Crystal & Space group & Case & Method & Volume [Å³/atom] \\
\hline
CuHg$_2$AlSe$_4$ & Cm, monoclinic & under uniaxial strain of +2% in the [001] direction & PBEsol & 25.1 \\
BaTaIrO$_6$ & P312, trigonal & - & MACE-MPA-0 (machine-learned potential) & 16.1 \\
BeHgCuS$_3$ & Imm2, orthorhombic & - & PET-OMat-S (machine-learned potential) & 19.1 \\
Li$_2$PbGeS$_3$Se & Cc, monoclinic & - & PBEsol & 21.1 \\